Q: What does harmonic transition-state theory on r²SCAN+rVV10//rev-vdW-DF2 give for the reaction N2H4* → 2 NH2* on Ru(0001) precovered with 5.9 CH3 per nm² (1.02 nm² cell) (remark: the same calculation in rev-vdW-DF2 missed its lab check on clean surfaces' barriers; any barrier to entering the layer is left out)?
A: The log10 of the reactive sticking coefficient at 300 °C, neglecting site blocking by the layer is 0.0.

Task: estimate the harmonic transition-state theory on RPBE//rev-vdW-DF2 result for the dissociation of adsorbed N2H4 into 2 adsorbed NH2 on Ir(211) at a Cp precoverage of 1.6 nm⁻² (slab area 1.82 × 10⁻¹⁴ cm² per cell) (remark: any barrier to entering the layer is left out).
Answer: log10 of the reactive sticking coefficient at 300 °C, neglecting site blocking by the layer 0.0